With r2SCAN+rVV10, we obtain for the reaction N-H* + Ru(tmm)(CO)3 → N-Ru(CO)3(tmm·H)* (Ru(tmm)(CO)3 = tricarbonyl(trimethylenemethane)ruthenium) at a full inhibitor layer of CF3COOH (bound by CF3COOH + NH2* → C2O2F3* + NH3; 3.4 per nm²) on amorphous Si₃N₄ with surface densities of 4.3 NH₂ and 4.3 NH per nm² (surface cell area 1.16 nm²) (remark: not checked against measurements; from a constrained structure, not a true saddle; its edge-sharing tetrahedra may be unusually reactive; one patch of a glass that a learned potential made; the slab has a lower form; the true top may be higher) a transition-state energy relative to the separated reactants of 1.50 eV, an E_TS − E_IS, with the adsorbed state as initial state (IS) of 2.10 eV and a transition-state energy difference between the inhibited and uninhibited surfaces (inhibited − uninhibited, each at its best site) of 1.12 eV. Calculations on the reaction Si2H6(g) → Si2H5* + H* (dissociative adsorption) at the two atoms of one dimer (bare Si and bare Si) on clean Si(001)-(2×1) with one Sb atom in the nearest equivalent top-layer site not bonded to the reaction site (2.36 nm² supercell) with transition-state theory on HSE06-D3(BJ)//r2SCAN+rVV10 (remark: r2SCAN+rVV10 missed its lab check on barriers) yield a log10 of the reaction rate per free site in s⁻¹ from the gas at 1 Torr and 600 °C of 4.3, a log10 of the reaction rate per free site in s⁻¹ from the gas at 1 Torr and 800 °C of 3.8, a log10 of the reaction rate per free site in s⁻¹ from the gas at 1 Torr and 1000 °C of 3.4, a log10(k/s⁻¹) from the adsorbed state at 400 °C of 10.4, a log10(k/s⁻¹) from the adsorbed state at 600 °C of 10.6 and a log10(k/s⁻¹) from the adsorbed state at 800 °C of 10.8. With a mean-field microkinetic model on optB88-vdW//rev-vdW-DF2 (worse than guessing on published processes), we obtain for the Co(CO)₃(NO)/Al(CH₃CH(CH₂)CH₃)3 thermal ALD process for CoAl on Al/Co-terminated CoAl(110) (doses: 10 Pa for 2 s then 100 Pa for 10 s, with 5 s purges) (remark: this model missed its lab check; growth from the precursor alone may be false; the model has no sink for the precursor's carbon, so any that stays limits growth; saturation is unsure, as dense layers rebuild the surface; no growth of CoAl, with solid Al2O3 favoured; that may be false, as this functional puts deposition too far uphill) a net growth per cycle of aluminum at a deposition temperature of 400 °C of 0.00 atoms/nm² and a net growth per cycle of cobalt at a deposition temperature of 400 °C of 0.00 atoms/nm². With transition-state theory on r2SCAN+rVV10, we obtain for the reaction BH3(g) → BH2* + H* (dissociative adsorption) at the two atoms of one dimer (bare Ge and bare Ge) on clean Ge(001) 2×1 (2.56 nm² supercell) (remark: this method missed its lab check on barriers) a log10(k/s⁻¹) from the adsorbed state at 300 °C of 12.1. Calculations on an unsupported 6-cation-layer HfO₂ (100) slab cleaved from the centrosymmetric orthorhombic Pbcn phase (+1.5% biaxially strained bare slab, indexed to a 4.9 × 5.7 × 5.2 Å cell) with r2SCAN+rVV10 (remark: this method missed its lab check) yield a (d_1,2 − d_bulk)/d_bulk for cation planes numbered from the surface (mean over both sides of the slab) of -0.6 %, a (d_2,3 − d_bulk)/d_bulk for cation planes numbered from the surface (mean over both sides of the slab) of -0.1 % and a (d_3,4 − d_bulk)/d_bulk for cation planes numbered from the surface (mean over both sides of the slab) of -0.2 %. Calculations on dissociative electron attachment to gas-phase SiFCl₂I yielding Cl⁻ and SiFClI with r2SCAN-D4//ωB97X-D3(BJ) (remark: not checked against measurements) yield a thermochemical threshold at 0 K of 0.97 eV. With ωB97M-V/SMD//B3LYP-D4, we obtain for the third transition state for HF-assisted hydrolysis of the Si–N bond in the silicon nitride cluster model SiF₃-N(SiH₃)₂ in aqueous solution (3 further explicit waters, etchant at 1 mol/L, associative path; at this point: Si-O forms) a Wiberg bond index of the Si–N bond to the leaving group of 0.47, an intrinsic atomic orbital (IAO) charge on the Si center of 2.04 e, a charge of the departing N atom in the intrinsic atomic orbital basis of -1.11 e and a forming-bond Si–O Wiberg index of 0.05. With one-shot HSE06 on r2SCAN+rVV10 orbitals and geometries, we obtain for an isolated slab with 6 metal-atom layers built from bulk P42/nmc Hf₀.₅Zr₀.₅O₂ in the (001) orientation (Miller indices referred to a 3.6 × 3.6 × 5.2 Å cell, alternating Hf and Zr planes, 4 H₂O adsorbed per 26 Å² cell on each surface) (remark: not checked against measurements) an energy of the parent bulk crystal relative to the bulk monoclinic (P21/c) phase of 125.5 meV per cation.